{"compound": "hydroxylated α-Al2O3(0001), with 15.3 bridging OH per nm²", "system": "O atom (in CH3AlClO3; bonded to C and O; accepting an H bond from O) of the adsorbed product of the step O-AlMeCl* + O3 → O-AlCl(OOOMe)* (earlier: AlMe2Cl monomer binds at O-H and loses Me as CH4), coverage 0.73 per nm²", "method": "r2SCAN ΔSCF on r2SCAN+rVV10 geometries", "remark": "its lab check passed, but had no case like this; the product may have lower forms", "initial-state part of the O 1s shift (relative to the substrate's own line) [eV]": 3.18}
{"compound": "HfZrO4", "space_group": "Pc", "system": "La on Zr's site next to Sc on Hf's site, polar orthorhombic phase, Hf and Zr in alternate (001) planes, charge 0", "method": "DFT (r2SCAN)", "remark": "such values missed their lab check, which had only other elements", "initial-state Zr 3d binding-energy shift from the perfect crystal (one atom 3.4 Å from the defect's centre) [eV]": 0.17, "initial-state Hf 4f binding-energy shift from the perfect crystal (one atom 4.7 Å from the defect's centre) [eV]": 0.28}